crystal & functional & electron affinity [eV] \\
\hline
Si-face 3C-SiC(111) terminated with 2/3 F and 1/3 Br under +2.5% strain & HSE06 & 5.80 \\
Si(111) surface with 2/3 ML H and 1/3 ML SH at a strain of +1% & VASP (HSE06) & 4.09 \\
⅔ H + ⅓ Br on Si(111) at −3% strain & our DFT code (r2SCAN) & 4.56 \\
C-face 3C-SiC(111) terminated with 2/3 H and 1/3 CF$_3$ under +0.8% strain & our DFT code (r2SCAN) & 4.70 \\